Calculated properties

We ran DD-r2SCANH with spin-orbit coupling on cubic Sr₂AuSb (Fm-3m, no. 225) and found that its theoretical band gap is 0.86 eV.
When orthorhombic Sb₄S₃ (Pnma, no. 62) is calculated with HSE06+D3, the theoretical band gap is 1.87 eV.